Computed values

Compound  Space group  Case  observed  Method  Remark  Result
SrSn2S3  I4/mmm  on the lattice of CaSn2S3  -  HSE06 hybrid DFT  -  reflectivity R(λ = 589 nm) 47.32 %; refractive index n (λ = 589 nm) 4.866; 589 nm extinction coefficient 1.594; refractive index n (λ = 193 nm) 1.554; 193 nm extinction coefficient 1.694
MgHg3O4  I4/mmm  -  -  r2SCAN meta-GGA  -  reflectivity R(λ = 589 nm) 23.20 %; refractive index n (λ = 589 nm) 2.632; 589 nm extinction coefficient 0.719; refractive index n (λ = 193 nm) 1.526; 193 nm extinction coefficient 0.857
TlAuBa2O4  P4/mmm  -  -  SCAN  -  reflectivity R(λ = 589 nm) 16.41 %; refractive index n (λ = 589 nm) 2.359; 589 nm extinction coefficient 0.080; refractive index n (λ = 193 nm) 1.696; 193 nm extinction coefficient 0.962
CaMg2NBi  P4/mmm  lattice fixed to that of CaMg2NSb  -  DFT-LDA  -  reflectivity R(λ = 589 nm) 41.39 %; refractive index n (λ = 589 nm) 4.189; 589 nm extinction coefficient 1.291; refractive index n (λ = 193 nm) 1.312; 193 nm extinction coefficient 2.136
SrMg2Bi2  I4/mmm  -  -  DFT (PBEsol)  -  reflectivity R(λ = 589 nm) 51.73 %; refractive index n (λ = 589 nm) 4.921; 589 nm extinction coefficient 2.391; refractive index n (λ = 193 nm) 0.553; 193 nm extinction coefficient 1.965
CaNbO3  R-3c  -  -  TASK  -  reflectivity R(λ = 589 nm) 51.07 %; refractive index n (λ = 589 nm) 0.309; 589 nm extinction coefficient 0.902; refractive index n (λ = 193 nm) 2.428; 193 nm extinction coefficient 1.096
B5N3Sb2  Imm2  -  -  mBEEF  -  reflectivity R(λ = 589 nm) 62.58 %; 589 nm extinction coefficient 2.845; refractive index n (λ = 193 nm) 1.865; 193 nm extinction coefficient 1.695
PtAl  P4/nmm  -  -  DFT (PBEsol)  -  reflectivity R(λ = 589 nm) 55.55 %; refractive index n (λ = 589 nm) 1.863; 589 nm extinction coefficient 2.927; 193 nm extinction coefficient 1.884
SnSe2  P6_3/mmc  -  SnSe2 (P-3m1): refractive index = 2.88 (along c)  HLE17  -  reflectivity R(λ = 589 nm) 26.11 %; refractive index n (λ = 589 nm) 1.948; refractive index n (λ = 193 nm) 1.096; 193 nm extinction coefficient 2.577
B5N3As2  Imm2  -  -  r2SCAN meta-GGA  -  reflectivity R(λ = 589 nm) 22.03 %; 589 nm extinction coefficient 0.044; refractive index n (λ = 193 nm) 3.411; 193 nm extinction coefficient 1.551
YSbO2F2  P-4m2  -  -  HSE06+BSE  -  reflectivity R(λ = 589 nm) 17.42 %; refractive index n (λ = 589 nm) 2.432
CsCO3  R-3c  -  -  r2SCAN meta-GGA  -  reflectivity R(λ = 589 nm) 1.856 %; refractive index n (λ = 589 nm) 0.763; 589 nm extinction coefficient 0.043; refractive index n (λ = 193 nm) 1.533; 193 nm extinction coefficient 0.062
YSeCl  F-43m  lattice fixed to that of LaSeCl  -  G0W0+BSE  -  reflectivity R(λ = 589 nm) 18.30 %; refractive index n (λ = 589 nm) 2.495
ZnSnSe2  Pmmn  -  -  optPBE-vdW  -  reflectivity R(λ = 589 nm) 47.42 %; refractive index n (λ = 589 nm) 3.976; refractive index n (λ = 193 nm) 1.552; 193 nm extinction coefficient 1.732
AgLaF4  P4/mmm  -  -  HSE06+BSE  -  reflectivity R(λ = 589 nm) 5.319 %; refractive index n (λ = 589 nm) 1.599
AuNaF2  P6_3/mmc  -  -  r2SCAN meta-GGA  doubtful: two programs disagree under PBEsol  reflectivity R(λ = 589 nm) 17.50 %; 589 nm extinction coefficient 0.139